When P21/c ZrO2 with 3.12% of the cations replaced by Ca, charge-balanced by O vacancies at 1.56% site concentration (εxx = εyy = 0% referred to the polar phase's (001) plane, this phase's own lowest-energy orientation, one SQS realization, Zr31CaO63) is calculated with r2SCAN+rVV10, the ⟨Z*⟩ of Ca is 2.56 e, the ⟨Z*⟩ of Zr is 5.27 e and the ⟨Z*⟩ of O is -2.63 e.
We ran r2SCAN+rVV10 on P21/c HfO2 with 3.12% of the cations replaced by Ca, charge-balanced by O vacancies at 1.56% site concentration (εxx = εyy = +2% referred to the polar phase's (001) plane, this phase's own lowest-energy orientation, one SQS realization, Hf31CaO63) and found that its ⟨Z*⟩ of Ca is 2.54 e, its ⟨Z*⟩ of Hf is 5.11 e and its ⟨Z*⟩ of O is -2.55 e.